1. C2H4/Ge(100)-(2×1)-H (one H bonded to each dimer atom), coverage 0.78 per nm², reacted: C2H5 (with H from the surface, on Ge): RPBE-D3//r2SCAN+rVV10 (remark: not checked against measurements; other products may be lower) reactive chemisorption energy, gas-phase reference (negative = exothermic) -1.36 eV
2. gallium zinc oxide (amorphous, 1 Ga per 1 Zn), O atom (bonded to 2 Ga and 2 Zn at 1.85 to 2.36 Å), defect-free, melt-quenched sample 4: HSE06 on r2SCAN geometries (remark: such values missed their lab check; a learned potential made the glass) C_Q (e²qQ/h) of ¹⁷O 3.82 MHz
3. clean NiSi(010) surface (indexed in Pnma with b as the shortest axis), Cl atom (bonded to Si of the surface) of reacted NbCl5 (split into Cl3Nb (on Ni and Si), Cl (on Si) and Cl (on Ni and Si)), areal coverage of 0.89 per square nanometer: r2SCAN ΔSCF on r2SCAN+rVV10 geometries (remark: its lab check passed, but had no case like this; the thin slab distorts; the surface is metastable, as it has a lower form; other products may be lower) Cl 2p3/2 binding energy (referenced to the Fermi level, calibrated to one measured line) 198.32 eV
4. cubic Mg1 Se4 Zn3 (space group P-43m), Ru_Mg center, alloy with ordered site occupancies: HSE06 shortest Ru–Se bond length, q = +2 2.36 Å, Δr(Ru) from the lattice site, q = +2 0.02 Å, shortest Ru–Se bond length, q = +1 2.39 Å, Δr(Ru) from the lattice site, q = +1 0.14 Å, shortest Ru–Se bond length, q = 0 2.54 Å, Δr(Ru) from the lattice site, q = 0 0.00 Å
5. TiN(111) with NH adsorbed at 100% of the lattice positions that the next N atoms would occupy, S atom (in F4S, which has no bond to the surface; bonded to 4 F) of reacted SF6 (split into F4S (with no bond to the surface) and 2 × F (on Ti)), areal coverage of 1.08 per square nanometer: r2SCAN ΔSCF on r2SCAN+rVV10 geometries (remark: not checked against measurements; an idealized termination; other products may be lower) initial-state S 2p3/2 binding energy shift (vs. S bound to 6 F in gaseous SF6, work function of the adsorbate-free surface added) -5.15 eV
6. Dy2O3 (space group Ia-3), Pd on Dy's site, on the 8a site with 6 O neighbours at a mean 2.28 Å: r2SCAN Bader charge on Pd for defect charge state q = +1 1.44 e, Bader charge on Pd for defect charge state q = 0 1.21 e, Bader charge on Pd for defect charge state q = -1 0.99 e, Bader charge on Pd for defect charge state q = -2 0.53 e, Bader charge on Pd for defect charge state q = -3 -0.07 e
7. (0001) surface of β-Si3N4 terminated by F (6.0 nm⁻²) and NH (6.0 nm⁻²), etch step (*N)2(*NH)SiF + HF(g) + NH3(g) → (*N)(*NH)SiF2 + *NH + NH3(g) (HF breaking the Si-N back bond (to *N), with NH3 as the proton's relay), 1.50 nm² surface cell: r2SCAN+rVV10 (remark: not checked against measurements) energy of co-adsorption of both molecules prior to reaction (exothermic negative) -1.27 eV
8. h-BN (space group P63/mmc), C_B center, μ_tot(q = 0) = 1 μB, μ_tot(q = -1) = 0 μB: HISS (remark: such values missed their lab check) optical ionization energy (vertical) for electron detrapping from charge -1 1.26 eV, Eem for hole capture at q = -1 (vertical, if radiative) 5.00 eV